Sn3O4 (space group P21/c), Ir substituting for Sn (6-fold site), 1 in 12
functional: DD-RSH-CAM
theoretical E<sub>LUMO</sub> − E<sub>HOMO</sub>: 2.111 eV
net spin magnetization integrated over the cell: 1 μB
maximum atom-resolved spin moment: 0.646 μB

HfIn<sub>2</sub> intermetallic (space group Cmmm, No. 65), (010) facet, 13.5 Å thick film
functional: rMS-RPBEl
remark: doubtful: it includes the strain energy of another functional's geometry
specific surface energy: 1.13 J/m²

vanadium molybdenum selenide (V<sub>2</sub>MoSe<sub>6</sub>) (space group P-1, No. 2), substitutional Ta impurity at the Mo site, 1 out of 4
functional: rVV10
density of states N(E) averaged over approximately E<sub>F</sub> ± 0.4 eV: 0.530 states/eV per atom

Al<sub>5</sub>BN<sub>6</sub> (space group P-62m, No. 189)
functional: r²SCAN+rVV10
density: 2.695 g/cm³
average nearest-neighbor distance ⟨d<sub>NN</sub>⟩: 1.685 Å
a-axis lattice constant: 5.237 Å
lattice parameter c: 5.960 Å
average bond length from B to its 3 closest atoms: 1.515 Å
average bond length from Al to its 3 closest atoms: 1.796 Å

Hf<sub>2</sub>ZrNi intermetallic (space group P4/mmm, No. 123), (110) facet, 8.9 Å thick film
functional: HSE
density of states N(E) averaged over approximately E<sub>F</sub> ± 0.2 eV: 0.702 states/eV per atom

spinel nickel germanate, substitutional Zr impurity at the Ni site, 1 out of 8
functional: HSE
remark: doubtful: the moment doesn't fit the electron count, so bands are partly filled on this k-mesh
theoretical largest gap near E<sub>F</sub>: 0.303 eV
theoretical E<sub>LUMO</sub> − E<sub>HOMO</sub>: 0.000 eV
net spin magnetization integrated over the cell: 12.25 μB
maximum atom-resolved spin moment: 1.730 μB

Si<sub>5</sub>C<sub>3</sub> (space group P3m1, No. 156), (11-20) facet, 4.8 Å thick film
functional: r²SCAN
electron work function: 4.65 eV

lanthanum rhodium indium silicide (La<sub>3</sub>RhIn<sub>3</sub>Si<sub>2</sub>) (space group P31m, No. 157), substitutional Sn impurity at the In site, 1 out of 9
functional: GGA-PBEsol
ΔE<sub>sub</sub>: -0.12 eV

Pt<sub>2</sub>Pd<sub>2</sub>Ni<sub>5</sub> intermetallic (space group C2/m, No. 12), (001) facet, 11.0 Å thick film
functional: GGA-PBEsol
density of states N(E) averaged over approximately E<sub>F</sub> ± 0.2 eV: 1.536 states/eV per atom
spin polarization around the Fermi energy: -67.52 %
maximum atom-resolved spin moment: 0.810 μB

barium aluminum oxide (BaAl<sub>4</sub>O<sub>7</sub>) (space group Pmn2<sub>1</sub>, No. 31), substitutional Ga impurity at the Al site (site 2 of 2), x_Ga = 12.5%
functional: HLE17
onset energy of strong light absorption (abs. coeff. 10/μm): 6.571 eV
R(589 nm): 5.558 %
index of refraction at 589 nm: 1.617
extinction coefficient at 589 nm: 0.000
index of refraction at 193 nm: 1.906
extinction coefficient at 193 nm: 0.127

lanthanum titanium trioxide (space group R-3c, No. 167), substitutional N impurity at the O site, 1 out of 18
functional: r²SCAN
density of states N(E) averaged over approximately E<sub>F</sub> ± 0.4 eV: 0.432 states/eV per atom

ordered Hg<sub>0.75</sub>Zn<sub>0.25</sub>Te (space group I-42m, No. 121)
functional: GGA-PBEsol
remark: without LO-TO splitting
highest Γ-point phonon frequency: 173 cm⁻¹